Simulation summary

DFT (r2SCAN) predicts that the (10-10) surface of hcp Hf (P63/mmc) (13.7 Å film) has a density of states within about 0.2 eV of the Fermi level of 1.110 states/eV per atom.
DFT (r2SCAN) predicts that gallium at the silicon position (site 1 of 2) in monoclinic ordered Ge$_{0.25}$Si$_{0.75}$O$_{2}$ (C2) (site fraction 1/12) has a lattice constant a of 7.098 Å, a lattice constant b of 7.098 Å, a lattice constant c of 6.903 Å, a mean distance from the doped site to its 4 nearest neighbours of 1.811 Å and a change in volume per atom of 1.136 %.
optB88-vdW predicts that a neutral O vacancy (site 1 of 3) in MgZn4O5 (R-3m) (40-atom cell, from the pure elements) (remark: doubtful: it includes the strain energy of another functional's geometry) has a defect formation energy of 5.88 eV.
When CdTe (F-43m) is measured, the band gap is 1.45 eV (bulk). hybrid DFT (HSE06) predicts that zinc-blende cadmium(II) telluride (F-43m) has a computed band gap of 1.42 eV.
PBE+D3(BJ) gives a neutral tellurium vacancy in monoclinic ordered MoS$_{0.5}$SeTe$_{0.5}$ (P2$_{1}$/m) (relative to the pure elements, supercell of 24 atoms) a defect formation energy of 2.54 eV.
PET-OMat-S (machine-learned potential) gives monoclinic ordered SnSi$_{1.5}$Ge$_{1.5}$C (Cm) a bulk modulus of 86 GPa.
DFT (LDA) predicts that SnGeSi4 (C2221) has a volume of 22.1 Å³/atom.
PW91 predicts that the (110) surface of rock-salt MgS (Fm-3m) (5.5 Å film) has a computed band gap of 0.80 eV.